rhombohedral Mo₂NiO₇ (space group R3̄, No. 148) by r2SCAN+U => ρ_calc 3.35 g/cm^3, decomposition energy ΔEd (compound minus competing phases) 23 meV atom⁻¹
cubic Au₃Dy₃Sb₄ (space group I4̄3d, No. 220) by GGA-PBE => ρ_calc 10.61 g/cm^3, decomposition energy ΔEd (compound minus competing phases) -52 meV atom⁻¹
monoclinic Zn₂RaLi₂O₄ (space group C2/m, No. 12) by GGA-PBEsol => ρ_calc 6.56 g/cm^3
tetragonal CuCl₂ (space group I4̄2d, No. 122) by r2SCAN+rVV10 => ρ_calc 3.25 g/cm^3, decomposition energy ΔEd (compound minus competing phases) 105 meV atom⁻¹, cohesion energy 2.95 eV/atom; vs experiment: CuCl2 (C2/m): density 3.386 g/cm³ (anhydrous), cohesive energy 2.85 eV per atom (heats of formation)